Computed values

Si(001)-(2×1) slab with the remaining surface sites passivated by hydrogen, band of the antisymmetric Si-H stretch of SiH3 bonded to Si (2 modes per cell) at the reacting site after the step SiH3Cl(g) → SiH3* + Cl* (at the two atoms of one dimer (bare Si and bare Si)), cell area 2.4 nm² by PBEsol (remark: not checked against measurements; the product may have lower forms) -> I_IR per cell (E ⊥ surface) 8.3 km/mol
a Ga vacancy near the interface of SiO2 on the polar faces of Al0.25Ga0.75N, 5.8 Å into the Al0.25Ga0.75N from interface 1, the metal face, (0001), of Al0.25Ga0.75N against SiO2, at a site bonded to 4 N by HSE06 (remark: one site in one model; the defect moves or rebonds away from this site; includes a wider rearrangement of the stack; not converged with the cell's size; an unsure charge correction; this method missed its lab check) -> trap energy E_T − E_V for the +4/+3 transition, with respect to the Al0.25Ga0.75N valence band 0.28 eV, depth of the (+4/+3) level below the Al0.25Ga0.75N conduction band minimum 3.44 eV, thermodynamic charge-state transition energy (+4/+3) measured from the valence band top of amorphous SiO2 1.18 eV, E_CBM(a-SiO2) − ε(+4/+3) 6.30 eV, trap energy E_T − E_V for the +3/0 transition, with respect to the Al0.25Ga0.75N valence band 0.99 eV, depth of the (+3/0) level below the Al0.25Ga0.75N conduction band minimum 2.73 eV
bare (110)-oriented GaAs substrate, etch step (*As)2(*AsH)GaBr → the surface without it + GaBr(g) (GaBr leaving; once the site has reacted with 1 HBr), 1.35 nm² surface cell by r2SCAN+rVV10 (remark: not checked against measurements; it's only for a move to another site) -> ΔE to the adsorbed products, before desorption 1.71 eV
a-InGaZnO4, hydroxyl's O at interstitial H (charge -1; with two electrons trapped on metals) by HSE06 on r2SCAN geometries (remark: such values missed their lab check; a learned potential made the glass; some sites may ionize in a larger cell; some sites aren't minima in HSE06; most sites include a lasting rearrangement of the glass; most sites are probably less stable than at charge +1) -> ¹⁷O NMR quadrupolar coupling magnitude abs(C_Q), averaged over 64 sites 5.78 MHz, min abs(C_Q) of ¹⁷O over 64 sites 4.00 MHz, max abs(C_Q) of ¹⁷O over 64 sites 7.53 MHz, site-to-site variation in the absolute ¹⁷O quadrupole coupling constant C_Q (1σ, 64 sites) 0.86 MHz, size of the quadrupole coupling C_Q of ¹⁷O, mean over the 5 sites where it's bonded to 2 Ga 6.41 MHz
a-In2O3, O atom (bonded to 4 In; 3.02 Å from the defect) at interstitial H (charge -1; as H on metal; nearest metals In at 1.9 Å, In at 2.8 Å, In at 2.8 Å, In at 3.1 Å and In at 3.5 Å) by LAK on r2SCAN geometries (remark: such values missed their lab check; a learned potential made the glass; usually not the lowest form at this charge; the sign means little, as η is near 1) -> ¹⁷O quadrupole coupling constant (C_Q) -1.99 MHz
(111) surface of MgO, hydroxylated with 13.1 bridging OH per nm², band of the Hf-O stretch of O bonded to Hf and three Mg (mixed with the Mg-O stretch of O bonded to Hf and three Mg; skeletal bend at Mg bonded to six O; one mode per cell) at the reacting site after the step O-H* + HfCl4 → O-HfCl3* + HCl, cell area 0.9 nm² by rev-vdW-DF2 (remark: the product may have lower forms) -> mean length of the bonds involved in the stretch 1.938 Å
hydroxylated (0001) surface of α-Al2O3 with a bridging OH density of 15.3 nm⁻², Si atom (in a molecule with no bond to the surface; bonded to 2 H and 2 N) of intact adsorbed SiH2(NEt2)2, adsorbed at a surface density of 0.73 × 10¹⁴ per cm² by r2SCAN on r2SCAN+rVV10 geometries -> atoms-in-molecules (AIM) charge on Si in the ground state 2.86 e, QTAIM charge of Si in the presence of the core hole, including the hole's charge 2.44 e, adsorbate Bader electron gain in the core-hole state (overstates charge transfer) 0.05
In on free-standing pristine 1L h-BN under +6% biaxial strain (tensile) by HSE06+rVV10 on r2SCAN+rVV10 geometries (remark: the same calculation in r2SCAN+rVV10 missed its lab check) -> depth of the deepest binding site below the free-atom energy (positive if bound) 0.36 eV, energy at the penetration transition state, referenced to the free atom 6.01 eV